DFT results

## Pb2TiSnO6 [I4mm]
LDA results
hole eff. mass (directional harmonic avg.): 0.575 m0

## Mn3Fe2Co3 [Pmm2]
v2-sregTM results
remark: doubtful
net spin moment: 0.21 μB/atom